First-principles data

## NdTeO3Br (P4/nmm)
r²SCAN+rVV10 results
mean electron mass: 0.23 electron masses

## B2BeH6 (Ibam, orthorhombic)
r²SCAN+rVV10 results
mean electron mass: 0.81 electron masses

## C30H14F10 (P-1, triclinic)
r²SCAN+rVV10 results
mean electron mass: 0.65 electron masses

## H6O16S4Zn (P21/c, monoclinic)
r²SCAN+rVV10 results
mean electron mass: 0.60 electron masses

## Sr6MgRu2O12 (strontium magnesium ruthenium oxide) (C2/m, monoclinic)
r²SCAN results
mean electron mass: 6.90 electron masses

## Ba6PuO8 (barium plutonium oxide) (Fm-3m, cubic)
r²SCAN results
mean electron mass: 3.90 electron masses

## AgPdAuO4 (silver palladium gold oxide) (Imma, orthorhombic)
r²SCAN results
mean electron mass: 3.60 electron masses

## Li-V-Ir-Ga compound LiVIrGa (F-43m, cubic)
r²SCAN results
mean electron mass: 0.64 electron masses